Computed values

1. wurtzite ZnO (P63mc), In on Zn's site next to Na on Zn's site, in its lowest form at each charge: r²SCAN (remark: not checked against measurements) lowest eigenvalue of the elastic dipole tensor in charge state 0 (positive for lattice expansion) 9.0 eV, second-largest principal component of the elastic dipole tensor for charge state 0 (positive if the defect expands the lattice) 11.9 eV, elastic dipole tensor, max. principal value (q = 0, > 0 for expansion) 12.1 eV
2. cubic scandia (Ia-3, #206), aluminum replacing scandium adjacent to fluorine replacing oxygen, ground-state configuration in each charge state: r²SCAN (remark: not checked against measurements) lowest eigenvalue of the elastic dipole tensor in charge state -1, with the Fermi level at the VBM (positive for lattice expansion) -6.6 eV, median eigenvalue of P_ij for q = -1 and E_F = E_v (positive = lattice expansion) -2.0 eV, maximum principal elastic dipole, charge -1, E_F − E_VBM = 0 (positive for expansion) -1.3 eV
3. beta-gallium(III) oxide (C2/m, #12), hafnium replacing gallium adjacent to magnesium replacing gallium, ground-state configuration in each charge state: HSE06 (remark: not checked against measurements) lowest eigenvalue of the elastic dipole tensor in charge state 0 (positive for lattice expansion) 11.1 eV, second-largest principal component of the elastic dipole tensor for charge state 0 (positive if the defect expands the lattice) 12.4 eV, elastic dipole tensor, max. principal value (q = 0, > 0 for expansion) 12.8 eV
4. wurtzite AlN (P63mc), Hf on Al's site next to Hf on Al's site, in its lowest form at each charge: DD-r²SCAN (remark: not checked against measurements) lowest eigenvalue of the elastic dipole tensor in charge state -1, with the Fermi level at the VBM (positive for lattice expansion) 15.1 eV, median eigenvalue of P_ij for q = -1 and E_F = E_v (positive = lattice expansion) 34.5 eV, maximum principal elastic dipole, charge -1, E_F − E_VBM = 0 (positive for expansion) 37.6 eV
5. monoclinic ZrO2 (P21/c), vanadium (V, which isn't a vacancy) on Zr's site, in its lowest form at each charge: DD-r²SCAN (remark: the supercell may bias an open shell's anisotropy; not checked against measurements) lowest eigenvalue of the elastic dipole tensor in charge state -1, with the Fermi level at the VBM (positive for lattice expansion) -7.7 eV, median eigenvalue of P_ij for q = -1 and E_F = E_v (positive = lattice expansion) -5.4 eV, maximum principal elastic dipole, charge -1, E_F − E_VBM = 0 (positive for expansion) -0.7 eV
6. 4H-silicon carbide (P63mc, #186), sulfur replacing carbon adjacent to vanadium replacing silicon, ground-state configuration in each charge state: DD-r²SCAN (remark: not checked against measurements) lowest eigenvalue of the elastic dipole tensor in charge state +2, with the Fermi level at the VBM (positive for lattice expansion) 1.0 eV, median eigenvalue of P_ij for q = +2 and E_F = E_v (positive = lattice expansion) 24.7 eV, maximum principal elastic dipole, charge +2, E_F − E_VBM = 0 (positive for expansion) 25.0 eV
7. magnesium oxide (MgO) (Fm-3m, #225), boron replacing magnesium adjacent to gallium replacing magnesium, ground-state configuration in each charge state: HSE06 (remark: not checked against measurements) lowest eigenvalue of the elastic dipole tensor in charge state +2, with the Fermi level at the VBM (positive for lattice expansion) -0.2 eV, median eigenvalue of P_ij for q = +2 and E_F = E_v (positive = lattice expansion) 1.6 eV, maximum principal elastic dipole, charge +2, E_F − E_VBM = 0 (positive for expansion) 7.5 eV
8. α-aluminum oxide (R-3c, #167), gallium replacing aluminum adjacent to the oxygen vacancy, ground-state configuration in each charge state: HSE06 (remark: not checked against measurements) lowest eigenvalue of the elastic dipole tensor in charge state 0 (positive for lattice expansion) -1.9 eV, second-largest principal component of the elastic dipole tensor for charge state 0 (positive if the defect expands the lattice) 2.6 eV, elastic dipole tensor, max. principal value (q = 0, > 0 for expansion) 5.8 eV